DFT results

Within r2SCAN, NbZrAl4 [F-43m] is found to have a reflectance R at λ = 589 nm of 52.28 %, an index of refraction at 589 nm of 3.708, an Im(ñ) at 589 nm of 2.986, an index of refraction at 193 nm of 1.292 and an Im(ñ) at 193 nm of 2.720.
Cd3HfRh8 [P3m1] (on the lattice of Mg3HfRh8) was studied in r2SCAN, where its density of states N(E) averaged over approximately E_F ± 0.4 eV equals 0.691 states/eV per atom.
hexagonal ordered Zr3Ga0.5Al0.5 [P-6m2] was studied in vdW-DF-C09 (remark: doubtful: it includes the strain energy of another functional's geometry), where its formation enthalpy equals -0.31 eV/atom.
Within SevenNet-0 (machine-learned potential), hexagonal MnNbAs [P-62m] (remark: not the ground state) is found to have a G_VRH of 31.78 GPa, a Hill-averaged Young's modulus of 90.31 GPa, a stiffness matrix element C11 of 227.4 GPa, a stiffness matrix element C12 of 171.9 GPa, a stiffness matrix element C13 of 174.9 GPa and a stiffness matrix element C33 of 216.3 GPa.
monoclinic PtIrRu4W2 [C2] (Amm2-ordered) was studied in HSE06, where its density of states N(E) averaged over approximately E_F ± 0.4 eV equals 0.321 states/eV per atom.
orthorhombic Pb3Sn2Si3 [Amm2] (+1.5% (001) biaxial strain, out-of-plane dimension fixed) was studied in r2SCAN, where its ⟨d_NN⟩ equals 2.708 Å, its minimum first-shell distance around Pb equals 2.679 Å and its longest center-to-vertex distance in the Pb coordination polyhedron equals 2.926 Å.
orthorhombic Ni3RuCu3Mo [Aem2] was studied in PBEsol, where its formation enthalpy equals 0.15 eV/atom.
cyclohexaselenium (selenium) was studied in rev-vdW-DF2, where its m_h* (harmonic average over directions) equals 0.583 m_e. Experimentally, Se (trigonal, P3121) has a hole mass of 1.4 m_e (density-of-states).
tetragonal Cu2Pd3W [P4/mmm] was studied in PET-OMAD-S (machine-learned potential), where its volume equals 13.6 A^3/atom.
rhombohedral MnPbIn2Cl6 [R-3] was studied in MACE-MPA-0 (machine-learned potential), where its G_VRH equals 7.96 GPa, its Hill-averaged Young's modulus equals 21.47 GPa, its stiffness matrix element C11 equals 36.75 GPa, its stiffness matrix element C12 equals 23.35 GPa, its stiffness matrix element C13 equals 17.32 GPa and its stiffness matrix element C33 equals 28.42 GPa.
hexagonal Sn2Cr [P6_222] was studied in r2SCAN+SOC, where its theoretical band-gap energy equals 0.00 eV.
Within PBEsol, monoclinic Pb2SrBaS4 [P2/m] (fixed BaSrPb2Se4 cell) is found to have an elastic Debye temperature θ_D of 225.6 K.
Within MACE-MPA-0 (machine-learned potential), rhombohedral Na2CsAs [R-3m] is found to have an elastic Debye temperature θ_D of 175.0 K.
tetragonal iron disilicide [I4/mmm] was studied in HISS, where its net magnetic moment μ equals 0.66 μB per atom.
rhombohedral zinc zirconate [R3c] was studied in mTASK, where its conduction-band effective mass equals 0.73 m_e.
tetragonal Bi5Cu4Y2 [I4/mmm] was studied in PET-OMAD-S (machine-learned potential), where its volume equals 22.5 A^3/atom.
Within r2SCAN, orthorhombic Pd2CeCaAs2 [Pmma] (-0.8% axial strain in the [001] direction) is found to have a density of states N(E) averaged over approximately E_F ± 0.4 eV of 0.550 states/eV per atom, a spin polarisation in the vicinity of the Fermi level of 40.99 % and a largest atomic spin magnetic moment of 0.748 μ_B.
Within PBEsol+SOC, tetragonal La2As [I4/mmm] is found to have a density of states N(E) averaged over approximately E_F ± 0.2 eV of 1.322 states/eV per atom.
rhombohedral W5Mo2 [R-3m] was studied in r2SCAN, where its crystallographic density D_x equals 16.64 g/cm3, its ⟨d_NN⟩ equals 2.740 Å, its a equals 4.473 Å, its cell length c equals 19.20 Å and its average of the 8 shortest interatomic distances from the Mo site equals 2.740 Å.
Within LDA, tetragonal Al5NiPtRu3 [P4mm] (remark: doubtful: it includes the strain energy of another functional's geometry) is found to have a formation enthalpy of -0.75 eV/atom.
cubic FeRuTiGe [F-43m] was studied in RPA@r2SCAN, where its formation enthalpy equals -0.55 eV/atom.
Within MACE-MPA-0+D3(BJ) (machine-learned potential), tetragonal GaHg2NaS4 [I-42m] (+2.25% (001) biaxial strain, out-of-plane dimension fixed) is found to have a strain energy per atom of 8.881 meV/atom and an average in-plane stress (σ_xx + σ_yy)/2 (tensile > 0) of 2.461 GPa.
tetragonal WV3C4 [P4/mmm] was studied in HSE06, where its lowest optical-branch frequency at the BZ center (negative for an imaginary mode) equals 139.7 1/cm.
triclinic C4H20B4F2N2O6 [P-1] (pressure: 3 GPa) was studied in MACE-MPA-0+D3(BJ) (machine-learned potential), where its volume equals 8.1 A^3/atom.